Calculated properties

- Li4NCl (R-3m), (0001) biaxial strain, ε = -2%: PBE ΔE vs. the undeformed cell 3.682 meV/atom, avg. in-plane stress (+ = tension) -2.398 GPa
- selenium disulphide (SeS2) (C2), (010) biaxial strain, ε = +2%: LDA ΔE vs. the undeformed cell 3.733 meV/atom, avg. in-plane stress (+ = tension) 1.580 GPa
- CsCl-type rubidium iodide, (001) biaxial strain, ε = +1%: PBE ΔE vs. the undeformed cell 0.911 meV/atom, avg. in-plane stress (+ = tension) 0.310 GPa
- GeSi2 (I-4m2), -1% biaxial strain in the (001) plane: Tersoff (force field) ΔE vs. the undeformed cell 1.963 meV/atom, avg. in-plane stress (+ = tension) -1.519 GPa
- alpha-AlF3 (R-3c), +1.5% shear strain between [1-100] and [11-20]: PBEsol ΔE vs. the undeformed cell 0.585 meV/atom, tangential stress 1.136 GPa
- cadmium metastannate (CdSnO3) (R32), +2.25% strain applied along the [1-100] axis: PBEsol ΔE vs. the undeformed cell 2.470 meV/atom, applied uniaxial stress (σ > 0 for tension) 2.787 GPa
- cadmium(II) telluride (CdTe), (001) biaxial strain, ε = -1%: r2SCAN ΔE vs. the undeformed cell 1.026 meV/atom, avg. in-plane stress (+ = tension) -0.416 GPa
- ZnP2O6 (Cc), +2% biaxial strain in the (001) plane, other dimensions held: PET-OMAD-S+D3(BJ) (machine-learned potential) ΔE vs. the undeformed cell 2.924 meV/atom, avg. in-plane stress (+ = tension) 1.786 GPa
- HfTi3Si4 (Pmmm), uniaxial strain ∥ [001]: -2.25%, transverse dimensions constant: MACE-MPA-0 (machine-learned potential) ΔE vs. the undeformed cell 6.055 meV/atom, applied uniaxial stress (σ > 0 for tension) -5.842 GPa
- InCuGa2O4 (P-6m2), under +3.38% shear between [0001] and [11-20]: r2SCAN ΔE vs. the undeformed cell 1.732 meV/atom, tangential stress 1.368 GPa
- calcite-type gallium orthoborate, (0001) biaxial strain, ε = +1.2%: PET-MAD-S 1.6 (machine-learned potential) ΔE vs. the undeformed cell 3.876 meV/atom, avg. in-plane stress (+ = tension) 5.923 GPa
- Ti2WNiSi4 (Pm), -1.2% biaxial strain in the (001) plane: PET-OMat-S (machine-learned potential) ΔE vs. the undeformed cell 2.738 meV/atom, avg. in-plane stress (+ = tension) -2.415 GPa
- SnSi7C8 (Pm), under +4.5% shear between [010] and [001]: r2SCAN ΔE vs. the undeformed cell 10.32 meV/atom, tangential stress 6.673 GPa
- SnSiO4 (Cmmm), (010) biaxial strain, ε = +1%: PET-MAD-S 1.6 (machine-learned potential) ΔE vs. the undeformed cell 4.597 meV/atom, avg. in-plane stress (+ = tension) 7.341 GPa
- TaNbVC2 (R3m), +0.75% strain applied along the [0001] axis: PET-OMAD-S (machine-learned potential) ΔE vs. the undeformed cell 0.741 meV/atom, applied uniaxial stress (σ > 0 for tension) 2.571 GPa
- α-plumbous oxide, (001) biaxial strain, ε = -0.5%: LDA ΔE vs. the undeformed cell 0.416 meV/atom, avg. in-plane stress (+ = tension) -0.721 GPa
- Al3InN4 (Pm-3m), -3% uniaxial strain along [110], other dimensions held: PET-OMat-S (machine-learned potential) ΔE vs. the undeformed cell 13.85 meV/atom, applied uniaxial stress (σ > 0 for tension) -15.57 GPa
- HfTiS4 (P-3m1), (0001) biaxial strain, ε = +2%: PBE+D3(BJ) ΔE vs. the undeformed cell 7.520 meV/atom, avg. in-plane stress (+ = tension) 3.183 GPa
- GaAlO3 (Cm), (001) biaxial strain, ε = +1.5%: MACE-MPA-0 (machine-learned potential) ΔE vs. the undeformed cell 5.073 meV/atom, avg. in-plane stress (+ = tension) 5.202 GPa
- Mo2S3Se, free-standing 2D crystal, isotropic in-plane strain of -0.5%: Stillinger-Weber (force field) ΔE vs. the undeformed cell 0.590 meV/atom, mean in-plane stress (σ_xx + σ_yy)/2 (negative in compression) -0.664 N/m
- Fe3Co2Ni (Cmmm), +3% strain applied along the [100] axis: EAM (force field) (remark: doubtful: it relaxed to a cell whose proportions differ from the given one's by over 8%) ΔE vs. the undeformed cell 4.680 meV/atom, applied uniaxial stress (σ > 0 for tension) 4.571 GPa
- CO2 (Ima2), +2% biaxial strain in the (010) plane: PBEsol ΔE vs. the undeformed cell 6.868 meV/atom, avg. in-plane stress (+ = tension) 6.162 GPa
- SnPtSe4, free-standing 2D crystal, isotropic in-plane strain of +1%: r2SCAN ΔE vs. the undeformed cell 2.133 meV/atom, mean in-plane stress (σ_xx + σ_yy)/2 (negative in compression) 0.910 N/m
- Hf4CN3 (Cmmm), +0.75% uniaxial strain along [010]: PET-OMat-S (machine-learned potential) ΔE vs. the undeformed cell 0.888 meV/atom, applied uniaxial stress (σ > 0 for tension) 3.215 GPa
- WMo2N3 (Cmc21), -0.75% biaxial strain in the (001) plane: PET-OMAD-S (machine-learned potential) ΔE vs. the undeformed cell 2.100 meV/atom, avg. in-plane stress (+ = tension) -4.629 GPa
- In4Ga3PAs6 (R3m), uniaxial strain ∥ [0001]: -1.5%, transverse dimensions constant: PBE ΔE vs. the undeformed cell 2.155 meV/atom, applied uniaxial stress (σ > 0 for tension) -1.679 GPa
- copper (Cu), (110) biaxial strain, ε = -3%: PBE (remark: doubtful) ΔE vs. the undeformed cell 14.83 meV/atom
- PdPtSe2S2, sheet, +2.25% uniaxial strain along a shortest lattice vector, other dimensions held: PBE ΔE vs. the undeformed cell 3.926 meV/atom, uniaxial stress (tension positive) 1.156 N/m
- β-trigermanium tetranitride (P6_3/m), uniaxial strain ∥ [0001]: +2.4%, transverse dimensions constant: PET-OMat-S+D3(BJ) (machine-learned potential) ΔE vs. the undeformed cell 8.594 meV/atom, applied uniaxial stress (σ > 0 for tension) 8.923 GPa
- Ta2Co (I4/mcm), +2% biaxial strain in (001), no Poisson relaxation: PBE (remark: doubtful) ΔE vs. the undeformed cell 19.22 meV/atom
- ilmenite-type magnesium metasilicate, (0001) biaxial strain, ε = +3%: PET-OMat-S (machine-learned potential) ΔE vs. the undeformed cell 25.39 meV/atom, avg. in-plane stress (+ = tension) 14.24 GPa
- 4H-SiC (P63mc), +2.4% biaxial strain in the (0001) plane: PBE ΔE vs. the undeformed cell 20.31 meV/atom, avg. in-plane stress (+ = tension) 12.58 GPa